Calculated properties

(101) surface of α-cristobalite SiO<sub>2</sub> with 4.9 Q³ silanols/nm², band of the rock of CH3 bonded to Hf (the lower in wavenumber of 2 such; one mode per cell) at the reacting site after the step O-H* + HfCp2Me2 → O-Hf(C5H5)2Me* + CH4, cell area 1.6 nm² | r2SCAN+rVV10 (remark: not checked against measurements; the product may have lower forms; less sure, as it couples to atoms that were held) | infrared intensity (per cell, field normal to the surface): 5.4 km/mol